formula & space group & case & functional & remark & result \\
\hline
bulk SrF2 & Fm-3m & etch reaction SrF2(s) + 2 Hacac(g) → Sr(acac)2(g) + 2 HF(g) & RPBE//r2SCAN+rVV10 & only r2SCAN+rVV10 has a lab check's verdict & overall reaction energy per atom removed 2.58 eV \\
gas-phase dissociative ionization e⁻ + Al(nPr)Cl → AlCl + nPr⁺ (rearranged) + 2 e⁻ & - & - & CCSD(T)//ωB97X-D3(BJ) & not checked against measurements & thermochemical threshold energy at 0 K 8.53 eV \\
Ru & P63/mmc & free-standing 1.15 nm diameter [10-10] nanowire, 36 atoms per repeat, 300 K, current along the wire & RPBE on rescaled r2SCAN geometries & not checked against measurements; functionals differ widely on its moments & ballistic conductance (Fermi level shifted by -0.2 eV) 8.90 G₀; ballistic conductance (Fermi level shifted by -0.1 eV) 7.33 G₀; ballistic conductance (Fermi level shifted by +0.1 eV) 8.29 G₀; ballistic conductance (Fermi level shifted by +0.2 eV) 8.99 G₀ \\
amorphous HfO$_2$ with 6.7 OH per 100 Å² of surface & - & reaction [C6H5N]H* + Hf(NMe2)4 → [C6H5N]Hf(NMe2)3* + HNMe2 (Hf(NMe2)4 = tetrakis(dimethylamido)hafnium) at a full inhibitor layer of aniline (bound by aniline + OH* → C6H6N* + H2O; 4.2 per nm²), less one molecule per cell,, 1.19 nm² cell & rev-vdW-DF2//r2SCAN+rVV10 & not checked against measurements; one patch of a glass that a learned potential made & transition-state energy (relative to the separated reactants) 0.58 eV; activation barrier (from the adsorbed state) 1.32 eV; reaction energy (from the separated reactants to the adsorbed products) 0.24 eV; reaction energy (from the separated reactants to the separated products) 0.07 eV \\
two-atom system of uncharged Kr and Hg in free space & - & lowest electronic state found, relative to the separate atoms & scalar-relativistic LDA & not checked against measurements & interaction energy (0.8 Å apart) 644.3 eV; interaction energy (0.9 Å apart) 397.1 eV; interaction energy (1 Å apart) 248.7 eV; interaction energy (1.1 Å apart) 159.2 eV; interaction energy (1.2 Å apart) 104.1 eV; interaction energy (1.3 Å apart) 69.32 eV \\
AlP & F-43m & Y on Al's site at the intrinsic stacking fault on (111), charge 0, relative to its site in the bulk & PBEsol on rescaled r2SCAN geometries (VASP) & not checked against measurements & site energy (0.4 Å from the fault's middle towards the cation face, in hexagonal stacking) -0.137 eV; site energy (2.8 Å from the fault's middle towards the anion face, in hexagonal stacking) -0.032 eV \\
α-quartz SiO2(0001) with 9.7 geminal silanols per nm² & - & etch step (*O)2SiF(OH) + HCl(g) → (*O)2SiClF + H2O(g) (HCl replacing OH), 1.44 nm² cell & transition-state theory on r2SCAN+rVV10 & this method missed its lab check on barriers & log10 of the rate of crossing the barrier in s⁻¹ (from the gas at 1 Torr, per free site, 25 °C) -13.6; log10 of the rate of crossing the barrier in s⁻¹ (from the gas at 1 Torr, per free site, 250 °C) -7.0; log10 of the rate of crossing the barrier in s⁻¹ (from the gas at 1 Torr, per free site, 600 °C) -3.4; log10 of the rate constant of crossing the barrier in s⁻¹ (from the adsorbed state, 25 °C) -8.3; log10 of the rate constant of crossing the barrier in s⁻¹ (from the adsorbed state, 250 °C) 0.2; log10 of the rate constant of crossing the barrier in s⁻¹ (from the adsorbed state, 600 °C) 4.7 \\
bare, unpassivated NiSi(010) (space group No. 62, Pnma setting, b shortest) & - & N atom (bonded to H and 2 C, and to Si of the surface) of intact adsorbed HNEt2, coverage 0.89 per nm² & PBEsol ΔSCF on r2SCAN+rVV10 geometries & its lab check passed, but had no case like this; the thin slab distorts; the surface is metastable, as it has a lower form & core-level N 1s binding energy (from the Fermi level, calibrated to one measured line) 400.72 eV \\
gaseous SiHFI & - & name: fluoroiodosilyl radical & B2GP-PLYP-D3(BJ)//ωB97X-D3(BJ) & - & adiabatic ionization energy 7.68 eV \\
La$_4$MgIr & #216 & r2SCAN structure & HSE06 & - & ballistic conductance per area (across the (001) plane) 0.189 ×10¹⁵ S/m²; ballistic conductance per area (across the (110) plane) 0.183 ×10¹⁵ S/m²; ballistic conductance per area (across the (111) plane) 0.185 ×10¹⁵ S/m² \\
SiH$_2$CH$_2$CHCH$_2$* → CH$_2$CHCH$_2$* + SiH$_2$* on Si-terminated CoSi$_2$(111) & - & - & harmonic transition-state theory on r2SCAN+rVV10//rev-vdW-DF2 & the same calculation in rev-vdW-DF2 missed its lab check on barriers & log10 of the forward rate constant in s⁻¹ (200 °C) 7.8; log10 of the forward rate constant in s⁻¹ (300 °C) 8.9; log10 of the forward rate constant in s⁻¹ (400 °C) 9.6; log10 of the backward rate constant in s⁻¹ (300 °C, per site at unit coverages) 7.4 \\
clean C(100)-(2×1) surface of diamond, with symmetric dimers, after uptake of 1.0 O atoms/nm² & - & removal of one surface atom as C(g), 1.01 nm² cell & RPBE//r2SCAN+rVV10 & not checked against measurements; an upper bound; its electronic state is in doubt; r2SCAN+rVV10's magnetism here may be an artefact & removal energy (at the easiest site found, with any ligands taken from the surface) 6.88 eV \\
CCHC adsorbed on Rh(211) precovered with 19.7 O per nm² & - & 1.07 nm² cell & RPBE//rev-vdW-DF2 & the same calculation in rev-vdW-DF2 missed its lab check on clean surfaces; the surface itself rearranges; the layer rearranges into a higher form than its reference, and a lower one may exist; may include a further rebuilding of the surface & formation energy (against CH4(g) and H2(g)) 6.99 eV; change in adsorption energy from the clean surface (positive if weaker) 2.54 eV \\
the reaction AlH(iPr-amd)* → Al(iPr-amd)* + H* on Al-terminated θ-CuAl2(001) & - & iPr-amd: N,N'-diisopropylacetamidinate & r2SCAN+rVV10//rev-vdW-DF2 & the same calculation in rev-vdW-DF2 missed its lab check & activation barrier from the adsorbed reactant 0.59 eV \\
gaseous MgCl(NMe2)⁺ & - & doublet, cation of: chloro(dimethylamido)magnesium & ωB97X-D3(BJ) & - & zero-point energy 2.225 eV \\
m-Hf$_{0.5}$Zr$_{0.5}$O$_2$ (111) slab in vacuum (P21/c, 5 cation layers) & - & Hf and Zr in alternate planes, with 1 × (O replaced by 2 Cl) on each face per 49 Å² cell & r2SCAN+rVV10 & not checked against measurements & effective coordination number in cation layer 1 (counted from the surface, mean of both faces) 5.95; effective coordination number in cation layer 2 (counted from the surface, mean of both faces) 6.7; effective coordination number in cation layer 3 (counted from the surface, mean of both faces) 6.7 \\